[AM05] CrCoP (Pnma), Te substituting for P, 1 in 8: density of states within about 0.4 eV of the Fermi energy = 0.984 states/eV per atom, electron spin polarization in an energy window around E_F = 30.43 %, total magnetization of the cell = 15.28 μB, highest spin magnetic moment among all atomic sites = 1.758 μB
[DFT (LDA)] FeCo7 (P-6m2), (11-20) surface, 3.7 Å film (remark: doubtful: the cells may differ in a second way, such as a distortion that only some of them made, so their differences needn't come from the stated change): density of states within about 0.2 eV of the Fermi energy = 1.540 states/eV per atom
[rev-vdW-DF2] Hg₃Se₄Sn (No. 31) (remark: doubtful): hole conductivity effective mass (directional harmonic mean) = 0.717 mₑ
[hybrid DFT (HSE06)] ClHNiO (010) surface (No. 160), 9.7 Å thick (remark: doubtful: the result may have an error that comes from the set-up or the analysis): highest spin magnetic moment among all atomic sites = 1.710 μB
[PBEsol+SOC] Al₃Co₄Fe (110) surface (No. 123), 4.0 Å thick: work function = 4.7 eV
[PET-OMat-S (machine-learned potential)] CoPTe (No. 14): lowest q = 0 optical phonon frequency ν_opt (minus sign if imaginary) = 94.13 cm-1
[DFT (r2SCAN)] Sc5Si2Te2 (Cmce): ΔH_f = -1.1 eV/atom
[DFT (r2SCAN)] ordered Sc₂S₀.₅Se₂.₅ (No. 12), Br dopant on a Se site (site 1 of 3), sublattice concentration 1/15: a = 16.62 Å, lattice constant b = 3.820 Å, c = 7.739 Å, average distance from the dopant site to its 4 nearest neighbors = 2.841 Å, volume change per atom = 0.112 %
[rSCAN] MoRu₂Si₃Zr₃ (No. 38) (remark: doubtful: it includes the strain energy of another functional's geometry): ΔH_f = -0.9 eV/atom
[r2SCAN+SOC] HfN₄SrZr₂ (No. 160), neutral vacancy on the Hf sublattice, 32 atoms per supercell: density of states within about 0.4 eV of the Fermi energy = 0.178 states/eV per atom
[r2SCAN+D3(BJ)] Se₄SnZr (No. 11), Bi dopant on a Sn site, sublattice concentration 1/6: a = 9.049 Å, lattice constant b = 3.820 Å, c = 9.126 Å, average distance from the dopant site to its 6 nearest neighbors = 2.858 Å, volume change per atom = 0.246 %
[DFT (PBEsol)] CHf₂Sb (No. 166), N dopant on a C site, sublattice concentration 1/7: density of states within about 0.4 eV of the Fermi energy = 0.565 states/eV per atom
[vdW-DF-cx] LaYScAlO6 (R3): theoretical band gap E_g = 4.3 eV
[rev-vdW-DF2] In4Se3S (P1): CBM effective mass = 0.23 mₑ
[r2SCAN+D3(BJ)+SOC] Ag₄CaPd₂ (No. 139), neutral vacancy on the Ag sublattice, 28-atom supercell, elemental reference states (remark: doubtful: it includes the strain energy of another functional's geometry): energy of formation = 0.8 eV
[DFT (PBEsol)] ordered InAs₀.₅Sb₀.₅ (100) surface (No. 129), 8.5 Å thick: work function = 4.5 eV
[DFT (r2SCAN)] AsCuGaPd₄ (No. 123), neutral vacancy on the Ga sublattice, 28-atom supercell, elemental reference states: energy of formation = 2.0 eV
[optB88-vdW] Hg₃SeTe₅Zn₃ (No. 6), neutral Hg on the Zn site (site 2 of 3), 24 atoms per supercell: theoretical HOMO-LUMO gap = 0.000 eV
[hybrid DFT (HSE06)] Sr2CuSi (R3m), neutral H interstitial, 28-atom cell: density of states within about 0.4 eV of the Fermi energy = 0.465 states/eV per atom
[DFT (r2SCAN)] Ca₃Se₄Sn (110) surface (No. 123), 11.8 Å thick: valence band maximum below the vacuum level = 4.3 eV
[r2SCAN+SOC] Ag5Cu4 (I4/mmm), (101) surface, 11.3 Å film: theoretical band gap E_g = 0.0 eV
[r2SCAN+rVV10] CoF₆Sn (No. 148), Mn dopant on a Co site, sublattice concentration 1/4 (remark: doubtful: it includes the strain energy of another functional's geometry): ΔE_sub = -2.1 eV
[DFT (r2SCAN)] CoMg₁₅ (No. 187), Zn dopant on a Mg site (site 5 of 5), sublattice concentration 1/45 (remark: doubtful: the cells may be in different spin or electronic states, so their differences needn't come from the stated change): ΔE_sub = -0.5 eV
[MACE-MPA-0 (machine-learned potential)] Au3Sn2 (Fdd2), (010) surface, 7.0 Å film: surface formation energy = 0.4 J/m2
[hybrid DFT (HSE06)] Al₂C₂Ti₃W (11-20) surface (No. 156), 4.5 Å thick: density of states within about 0.2 eV of the Fermi energy = 0.510 states/eV per atom
[DFT (PBEsol)] Ir₅Rh₄ (001) surface (No. 71), 11.4 Å thick: density of states within about 0.2 eV of the Fermi energy = 1.159 states/eV per atom
[HISS] Ti6Ru5Ir (Immm), (001) surface, 6.5 Å film (remark: doubtful: it includes the strain energy of another functional's geometry): surface formation energy = 3.2 J/m2
[hybrid DFT (HSE06)] GdTl9Te6 (I4/m), Zn substituting for Tl (9-fold site), 1 in 18 (remark: doubtful: it includes the strain energy of another functional's geometry): ΔE_sub = 1.0 eV
[SOGGA] Hf3TiAs4 (P3m1) (remark: doubtful: it includes the strain energy of another functional's geometry): ΔH_f = -1.0 eV/atom
[r2SCAN+rVV10] CaTi2O4-type magnesium aluminium oxide, Ti dopant on a Mg site, sublattice concentration 1/6: total magnetization of the cell = 2 μB, highest spin magnetic moment among all atomic sites = 1.447 μB
[DFT (r2SCAN)] CdCl₆CsV (No. 149), neutral interstitial H atom, 27 atoms per supercell: total magnetization of the cell = 7 μB, highest spin magnetic moment among all atomic sites = 2.231 μB
[rVV10+SOC] BNbV (001) surface (No. 139), 19.5 Å thick: work function = 4.0 eV